Relaxed structures from a DFT study of Ru(acac) adsorbed on Al-terminated RuAl(100) precovered with 7.4 Al per nm²

They can include metastable forms and reference structures, such as a clean host or a free molecule. Learned potentials proposed many of the starting structures, and made any amorphous part.

A slab (Al84C5H7O2Ru55), relaxed in rev-vdW-DF2 with the first 72 atoms held:
153
Lattice="12.6974 0 0 0 12.6974 0 0 0 27.5" pbc="T T F"
Al 0 0 6
Al 4.233 0 6
Al 8.465 0 6
Al 2.116 2.116 6
Al 6.349 2.116 6
Al 10.581 2.116 6
Al 0 4.233 6
Al 4.233 4.233 6
Al 8.465 4.233 6
Al 2.116 6.349 6
Al 6.349 6.349 6
Al 10.581 6.349 6
Al 0 8.465 6
Al 4.233 8.465 6
Al 8.465 8.465 6
Al 2.116 10.581 6
Al 6.349 10.581 6
Al 10.581 10.581 6
Ru 2.116 0 7.496
Ru 6.349 0 7.496
Ru 10.581 0 7.496
Ru 0 2.116 7.496
Ru 4.233 2.116 7.496
Ru 8.465 2.116 7.496
Ru 2.116 4.233 7.496
Ru 6.349 4.233 7.496
Ru 10.581 4.233 7.496
Ru 0 6.349 7.496
Ru 4.233 6.349 7.496
Ru 8.465 6.349 7.496
Ru 2.116 8.465 7.496
Ru 6.349 8.465 7.496
Ru 10.581 8.465 7.496
Ru 0 10.581 7.496
Ru 4.233 10.581 7.496
Ru 8.465 10.581 7.496
Al 0 0 8.993
Al 4.233 0 8.993
Al 8.465 0 8.993
Al 2.116 2.116 8.993
Al 6.349 2.116 8.993
Al 10.581 2.116 8.993
Al 0 4.233 8.993
Al 4.233 4.233 8.993
Al 8.465 4.233 8.993
Al 2.116 6.349 8.993
Al 6.349 6.349 8.993
Al 10.581 6.349 8.993
Al 0 8.465 8.993
Al 4.233 8.465 8.993
Al 8.465 8.465 8.993
Al 2.116 10.581 8.993
Al 6.349 10.581 8.993
Al 10.581 10.581 8.993
Ru 2.116 0 10.489
Ru 6.349 0 10.489
Ru 10.581 0 10.489
Ru 0 2.116 10.489
Ru 4.233 2.116 10.489
Ru 8.465 2.116 10.489
Ru 2.116 4.233 10.489
Ru 6.349 4.233 10.489
Ru 10.581 4.233 10.489
Ru 0 6.349 10.489
Ru 4.233 6.349 10.489
Ru 8.465 6.349 10.489
Ru 2.116 8.465 10.489
Ru 6.349 8.465 10.489
Ru 10.581 8.465 10.489
Ru 0 10.581 10.489
Ru 4.233 10.581 10.489
Ru 8.465 10.581 10.489
Al 8.47 0.025 11.946
Al 4.223 8.465 11.943
Al 2.112 10.573 11.945
Al 6.343 10.586 11.936
Al 10.594 10.569 11.948
Al 4.235 12.696 11.94
Al 12.689 0.023 11.963
Al 2.101 2.129 11.956
Al 6.363 2.13 11.955
Al 10.593 2.111 11.975
Al 0.002 4.234 12.003
Al 4.237 4.242 11.967
Al 8.472 4.249 11.985
Al 2.097 6.337 11.963
Al 6.361 6.337 11.968
Al 10.567 6.331 11.99
Al 8.473 8.441 11.954
Al -0.001 8.452 11.964
Ru 6.367 0.005 13.501
Ru 4.266 2.132 13.47
Ru 8.464 2.127 13.506
Ru 10.572 4.185 13.54
Ru 4.223 6.362 13.488
Ru 2.118 8.469 13.494
Ru 6.321 8.472 13.467
Ru 10.604 8.46 13.523
Ru 0.002 10.583 13.493
Ru 4.215 10.57 13.503
Ru 8.487 10.622 13.457
Ru 2.1 12.672 13.472
Ru 10.578 12.676 13.497
Ru 12.685 2.139 13.59
Ru 2.125 4.245 13.562
Ru 6.374 4.235 13.552
Ru 8.432 6.319 13.643
Ru 12.688 6.349 13.569
Al 4.227 0.005 14.715
Al 2.162 2.077 14.71
Al 8.445 8.555 14.691
Al 6.365 10.58 14.735
Al 6.378 2.126 14.848
Al 4.285 4.257 14.841
Al 10.559 6.295 14.824
Al 2.137 6.387 14.827
Al 12.672 12.658 14.845
Al 8.482 0.033 14.861
Al 10.544 2.014 14.896
Al 6.265 6.374 14.851
Al 0.047 8.521 14.866
Al 4.205 8.453 14.853
Al 2.092 10.564 14.851
Al 10.602 10.596 14.852
Al 8.477 4.16 14.99
Al 12.667 4.284 15.027
Al 10.531 8.429 16.543
Al 2.158 0.041 16.591
Al 4.206 2.043 16.563
Al 0.104 2.054 16.567
Al 2.29 4.065 16.605
Al 8.36 6.779 16.604
Al 6.324 8.615 16.623
Al 4.273 10.679 16.63
Al 12.594 6.513 16.671
Al 8.426 10.547 16.669
Al 6.261 12.668 16.652
O 8.852 4.118 16.883
Al 10.556 3.467 17.05
H 6.211 4.523 17.25
Ru 0.133 4.32 17.613
C 8.238 5.123 17.798
C 6.836 4.654 18.147
H 6.879 3.689 18.684
O 10.909 3.973 18.749
H 6.338 5.392 18.794
C 9.031 5.417 19.02
C 10.228 4.953 19.432
H 8.551 6.158 19.667
H 11.92 5.887 20.348
C 10.956 5.434 20.643
H 10.375 6.184 21.193
H 11.186 4.59 21.314

A slab (Al84C5H7O2Ru55), relaxed in rev-vdW-DF2 with the first 72 atoms held:
153
Lattice="12.6974 0 0 0 12.6974 0 0 0 27.5" pbc="T T F"
Al 0 0 6
Al 4.233 0 6
Al 8.465 0 6
Al 2.116 2.116 6
Al 6.349 2.116 6
Al 10.581 2.116 6
Al 0 4.233 6
Al 4.233 4.233 6
Al 8.465 4.233 6
Al 2.116 6.349 6
Al 6.349 6.349 6
Al 10.581 6.349 6
Al 0 8.465 6
Al 4.233 8.465 6
Al 8.465 8.465 6
Al 2.116 10.581 6
Al 6.349 10.581 6
Al 10.581 10.581 6
Ru 2.116 0 7.496
Ru 6.349 0 7.496
Ru 10.581 0 7.496
Ru 0 2.116 7.496
Ru 4.233 2.116 7.496
Ru 8.465 2.116 7.496
Ru 2.116 4.233 7.496
Ru 6.349 4.233 7.496
Ru 10.581 4.233 7.496
Ru 0 6.349 7.496
Ru 4.233 6.349 7.496
Ru 8.465 6.349 7.496
Ru 2.116 8.465 7.496
Ru 6.349 8.465 7.496
Ru 10.581 8.465 7.496
Ru 0 10.581 7.496
Ru 4.233 10.581 7.496
Ru 8.465 10.581 7.496
Al 0 0 8.993
Al 4.233 0 8.993
Al 8.465 0 8.993
Al 2.116 2.116 8.993
Al 6.349 2.116 8.993
Al 10.581 2.116 8.993
Al 0 4.233 8.993
Al 4.233 4.233 8.993
Al 8.465 4.233 8.993
Al 2.116 6.349 8.993
Al 6.349 6.349 8.993
Al 10.581 6.349 8.993
Al 0 8.465 8.993
Al 4.233 8.465 8.993
Al 8.465 8.465 8.993
Al 2.116 10.581 8.993
Al 6.349 10.581 8.993
Al 10.581 10.581 8.993
Ru 2.116 0 10.489
Ru 6.349 0 10.489
Ru 10.581 0 10.489
Ru 0 2.116 10.489
Ru 4.233 2.116 10.489
Ru 8.465 2.116 10.489
Ru 2.116 4.233 10.489
Ru 6.349 4.233 10.489
Ru 10.581 4.233 10.489
Ru 0 6.349 10.489
Ru 4.233 6.349 10.489
Ru 8.465 6.349 10.489
Ru 2.116 8.465 10.489
Ru 6.349 8.465 10.489
Ru 10.581 8.465 10.489
Ru 0 10.581 10.489
Ru 4.233 10.581 10.489
Ru 8.465 10.581 10.489
Al 0.002 0.003 11.949
Al 8.453 0.003 11.937
Al 6.333 2.131 11.938
Al 10.599 10.567 11.927
Al 2.098 2.113 11.959
Al 10.585 2.121 11.956
Al 12.684 4.217 11.973
Al 4.235 4.252 11.962
Al 8.466 4.252 11.96
Al 10.582 6.335 11.965
Al 2.128 6.355 11.969
Al 6.346 6.363 11.978
Al 0.016 8.45 11.954
Al 4.241 8.468 11.981
Al 8.457 8.454 11.958
Al 2.149 10.578 11.964
Al 6.347 10.58 11.97
Al 4.213 12.689 11.959
Ru 8.419 2.136 13.447
Ru 10.576 12.653 13.395
Ru 6.356 0.036 13.494
Ru 4.242 2.138 13.475
Ru 2.122 4.245 13.518
Ru 6.347 4.244 13.523
Ru 8.456 6.335 13.534
Ru 0.019 6.35 13.526
Ru 2.129 8.465 13.532
Ru 10.609 8.499 13.485
Ru 0.04 10.562 13.469
Ru 8.506 10.601 13.479
Ru 2.049 12.679 13.536
Ru 12.654 2.07 13.584
Ru 10.551 4.184 13.576
Ru 4.244 6.359 13.553
Ru 6.355 8.489 13.572
Ru 4.249 10.584 13.569
Al 4.195 0.038 14.731
Al 2.147 2.115 14.743
Al 10.586 6.38 14.731
Al 8.476 0.064 14.816
Al 10.448 1.947 14.808
Al 12.696 4.225 14.771
Al 8.511 8.485 14.759
Al 6.425 10.66 14.818
Al 6.34 2.151 14.866
Al 4.248 4.248 14.869
Al 8.426 4.191 14.895
Al 6.35 6.341 14.891
Al 2.143 6.37 14.894
Al 0.023 8.485 14.861
Al 4.223 8.454 14.904
Al 2.096 10.562 14.888
Al 10.701 10.606 14.854
Al 12.561 12.586 14.938
Al 0.03 2.052 16.488
Ru 10.31 12.668 16.462
Al 2.163 0.072 16.636
Al 4.166 2.111 16.634
Al 2.01 4.155 16.641
Al 10.598 4.36 16.645
Al 12.642 6.24 16.637
Al 8.677 10.556 16.569
Al 4.303 10.675 16.618
Al 6.086 0.073 16.74
Al 8.555 6.371 16.658
Al 10.567 8.332 16.668
Al 6.512 8.632 16.675
H 8.707 2.13 17.343
O 11.241 2.757 17.487
C 9.267 1.339 17.857
C 10.698 1.482 17.971
O 7.172 0.288 18.133
C 8.474 0.299 18.412
H 12.534 1.425 19.098
C 11.501 1.055 19.187
H 11.572 12.662 19.279
H 8.176 11.232 19.577
H 9.857 11.817 19.647
C 8.811 12.127 19.597
H 11.069 1.469 20.116
H 8.565 12.686 20.519

A slab (Al84C5H7O2Ru55), relaxed in rev-vdW-DF2 with the first 72 atoms held:
153
Lattice="12.6974 0 0 0 12.6974 0 0 0 27.5" pbc="T T F"
Al 0 0 6
Al 4.233 0 6
Al 8.465 0 6
Al 2.116 2.116 6
Al 6.349 2.116 6
Al 10.581 2.116 6
Al 0 4.233 6
Al 4.233 4.233 6
Al 8.465 4.233 6
Al 2.116 6.349 6
Al 6.349 6.349 6
Al 10.581 6.349 6
Al 0 8.465 6
Al 4.233 8.465 6
Al 8.465 8.465 6
Al 2.116 10.581 6
Al 6.349 10.581 6
Al 10.581 10.581 6
Ru 2.116 0 7.496
Ru 6.349 0 7.496
Ru 10.581 0 7.496
Ru 0 2.116 7.496
Ru 4.233 2.116 7.496
Ru 8.465 2.116 7.496
Ru 2.116 4.233 7.496
Ru 6.349 4.233 7.496
Ru 10.581 4.233 7.496
Ru 0 6.349 7.496
Ru 4.233 6.349 7.496
Ru 8.465 6.349 7.496
Ru 2.116 8.465 7.496
Ru 6.349 8.465 7.496
Ru 10.581 8.465 7.496
Ru 0 10.581 7.496
Ru 4.233 10.581 7.496
Ru 8.465 10.581 7.496
Al 0 0 8.993
Al 4.233 0 8.993
Al 8.465 0 8.993
Al 2.116 2.116 8.993
Al 6.349 2.116 8.993
Al 10.581 2.116 8.993
Al 0 4.233 8.993
Al 4.233 4.233 8.993
Al 8.465 4.233 8.993
Al 2.116 6.349 8.993
Al 6.349 6.349 8.993
Al 10.581 6.349 8.993
Al 0 8.465 8.993
Al 4.233 8.465 8.993
Al 8.465 8.465 8.993
Al 2.116 10.581 8.993
Al 6.349 10.581 8.993
Al 10.581 10.581 8.993
Ru 2.116 0 10.489
Ru 6.349 0 10.489
Ru 10.581 0 10.489
Ru 0 2.116 10.489
Ru 4.233 2.116 10.489
Ru 8.465 2.116 10.489
Ru 2.116 4.233 10.489
Ru 6.349 4.233 10.489
Ru 10.581 4.233 10.489
Ru 0 6.349 10.489
Ru 4.233 6.349 10.489
Ru 8.465 6.349 10.489
Ru 2.116 8.465 10.489
Ru 6.349 8.465 10.489
Ru 10.581 8.465 10.489
Ru 0 10.581 10.489
Ru 4.233 10.581 10.489
Ru 8.465 10.581 10.489
Al 6.343 6.341 11.95
Al 10.577 6.338 11.937
Al 0.003 8.489 11.941
Al 4.226 8.457 11.948
Al 8.459 8.463 11.939
Al 6.346 10.58 11.937
Al 0.007 0.02 11.993
Al 4.208 0.01 11.964
Al 8.483 0.003 11.956
Al 2.112 2.108 12.013
Al 6.353 2.125 11.96
Al 10.618 2.105 11.978
Al 0.005 4.212 11.963
Al 4.226 4.218 11.964
Al 8.457 4.223 11.952
Al 2.126 6.34 11.955
Al 2.106 10.607 11.966
Al 10.584 10.598 11.959
Ru 6.373 0.015 13.475
Ru 8.505 2.115 13.502
Ru 2.13 4.24 13.543
Ru 6.343 4.236 13.514
Ru 10.564 4.208 13.505
Ru 4.241 6.338 13.504
Ru 8.44 6.323 13.491
Ru 0.015 6.401 13.465
Ru 6.328 8.44 13.492
Ru 2.114 8.473 13.487
Ru 10.583 8.473 13.472
Ru 4.21 10.573 13.478
Ru 8.461 10.587 13.504
Ru 12.695 10.591 13.515
Ru 2.071 0.005 13.634
Ru 4.252 2.114 13.555
Ru 10.593 12.695 13.555
Ru 0.023 2.095 13.653
Al 12.682 4.323 14.706
Al 10.574 6.358 14.704
Al 8.456 8.442 14.723
Al 6.316 10.574 14.712
Al 8.486 0.013 14.842
Al 6.452 2.132 14.82
Al 2.139 6.42 14.826
Al 4.205 8.442 14.832
Al 0.007 8.518 14.84
Al 10.576 10.561 14.835
Al 4.252 12.668 14.751
Al 10.576 2.092 14.91
Al 4.245 4.246 14.851
Al 8.44 4.211 14.854
Al 6.326 6.327 14.875
Al 2.109 10.527 14.861
Al 2.18 2.139 15.027
Al 12.624 12.617 14.993
Al 12.609 6.38 16.55
Al 6.325 12.624 16.549
Al 4.548 2.006 16.592
Al 10.609 4.355 16.582
Al 8.514 6.395 16.635
Al 10.496 8.384 16.635
Al 6.361 8.501 16.622
Al 8.304 10.476 16.602
Al 4.258 10.58 16.579
Al 0.028 2.59 16.72
Al 1.965 4.566 16.679
Al 2.237 12.566 16.778
O 0.325 12.361 16.907
H 10.314 12.448 17.262
Ru 2.346 2.366 17.592
H 10.923 11.001 18.082
C 10.919 12.102 18.12
C 12.297 12.636 18.06
O 2.498 0.315 18.553
H 10.419 12.423 19.043
C 0.145 0.674 19.056
C 1.519 1.159 19.08
H 12.207 0.908 19.913
H 2.866 2.569 20.016
C 2.017 1.904 20.291
H 1.225 2.517 20.738
H 2.419 1.201 21.042

A slab (Al84Ru54), relaxed in rev-vdW-DF2 with the first 72 atoms held:
138
Lattice="12.6974 0 0 0 12.6974 0 0 0 27.5" pbc="T T F"
Al 0 0 6
Al 4.233 0 6
Al 8.465 0 6
Al 2.116 2.116 6
Al 6.349 2.116 6
Al 10.581 2.116 6
Al 0 4.233 6
Al 4.233 4.233 6
Al 8.465 4.233 6
Al 2.116 6.349 6
Al 6.349 6.349 6
Al 10.581 6.349 6
Al 0 8.465 6
Al 4.233 8.465 6
Al 8.465 8.465 6
Al 2.116 10.581 6
Al 6.349 10.581 6
Al 10.581 10.581 6
Ru 2.116 0 7.496
Ru 6.349 0 7.496
Ru 10.581 0 7.496
Ru 0 2.116 7.496
Ru 4.233 2.116 7.496
Ru 8.465 2.116 7.496
Ru 2.116 4.233 7.496
Ru 6.349 4.233 7.496
Ru 10.581 4.233 7.496
Ru 0 6.349 7.496
Ru 4.233 6.349 7.496
Ru 8.465 6.349 7.496
Ru 2.116 8.465 7.496
Ru 6.349 8.465 7.496
Ru 10.581 8.465 7.496
Ru 0 10.581 7.496
Ru 4.233 10.581 7.496
Ru 8.465 10.581 7.496
Al 0 0 8.993
Al 4.233 0 8.993
Al 8.465 0 8.993
Al 2.116 2.116 8.993
Al 6.349 2.116 8.993
Al 10.581 2.116 8.993
Al 0 4.233 8.993
Al 4.233 4.233 8.993
Al 8.465 4.233 8.993
Al 2.116 6.349 8.993
Al 6.349 6.349 8.993
Al 10.581 6.349 8.993
Al 0 8.465 8.993
Al 4.233 8.465 8.993
Al 8.465 8.465 8.993
Al 2.116 10.581 8.993
Al 6.349 10.581 8.993
Al 10.581 10.581 8.993
Ru 2.116 0 10.489
Ru 6.349 0 10.489
Ru 10.581 0 10.489
Ru 0 2.116 10.489
Ru 4.233 2.116 10.489
Ru 8.465 2.116 10.489
Ru 2.116 4.233 10.489
Ru 6.349 4.233 10.489
Ru 10.581 4.233 10.489
Ru 0 6.349 10.489
Ru 4.233 6.349 10.489
Ru 8.465 6.349 10.489
Ru 2.116 8.465 10.489
Ru 6.349 8.465 10.489
Ru 10.581 8.465 10.489
Ru 0 10.581 10.489
Ru 4.233 10.581 10.489
Ru 8.465 10.581 10.489
Al 2.116 2.115 11.948
Al 0 4.231 11.948
Al 10.581 6.347 11.948
Al 8.465 8.464 11.948
Al 6.349 10.58 11.948
Al 4.233 12.696 11.948
Al 8.476 0.009 11.965
Al 6.359 2.125 11.965
Al 10.571 2.104 11.965
Al 4.243 4.242 11.965
Al 8.455 4.22 11.965
Al 6.338 6.337 11.965
Al 2.127 6.358 11.965
Al 0.011 8.474 11.965
Al 4.222 8.453 11.965
Al 2.106 10.569 11.965
Al 10.592 10.591 11.965
Al 12.687 12.685 11.965
Ru 6.364 0.012 13.5
Ru 4.247 2.128 13.5
Ru 8.465 2.113 13.544
Ru 12.682 2.098 13.5
Ru 2.131 4.244 13.5
Ru 6.348 4.229 13.543
Ru 10.566 4.214 13.5
Ru 4.232 6.345 13.545
Ru 8.449 6.33 13.499
Ru 0.015 6.36 13.5
Ru 6.334 8.446 13.5
Ru 2.116 8.462 13.545
Ru 10.597 8.477 13.499
Ru 0 10.578 13.544
Ru 4.217 10.563 13.499
Ru 8.481 10.593 13.5
Ru 2.101 12.679 13.499
Ru 10.582 12.694 13.545
Al 2.116 2.113 14.739
Al 0 4.229 14.739
Al 10.581 6.347 14.738
Al 8.466 8.462 14.738
Al 6.349 10.578 14.739
Al 4.232 12.694 14.739
Al 8.478 0.01 14.883
Al 6.361 2.126 14.883
Al 10.569 2.101 14.883
Al 4.245 4.242 14.883
Al 8.452 4.217 14.882
Al 6.336 6.333 14.883
Al 2.129 6.358 14.883
Al 4.22 8.45 14.883
Al 0.012 8.475 14.883
Al 2.104 10.566 14.883
Al 10.594 10.591 14.883
Al 12.686 12.682 14.883
Al 2.187 0.068 16.646
Al 4.161 2.043 16.644
Al 0.07 2.186 16.646
Al 2.046 4.159 16.645
Al 10.652 4.302 16.644
Al 12.627 6.275 16.645
Al 8.536 6.418 16.645
Al 10.51 8.392 16.645
Al 6.42 8.534 16.645
Al 8.394 10.507 16.645
Al 4.304 10.649 16.646
Al 6.277 12.623 16.645
